First-principles data

According to r2SCAN, N on Si's site at the single Shockley stacking fault (4,2) on (0001) in SiC (P63mc) (6H polytype, Zhdanov numbers counted towards the Si face, charge +1) has a net atomic charge of N from Bader analysis, site nearest the fault plane of -0.61 e, a nearest-neighbor distance of N on the site nearest the fault plane of 1.68 Å, a Bader charge of N far from the fault of -0.62 e and a nearest-neighbor distance of N far from the fault of 1.678 Å.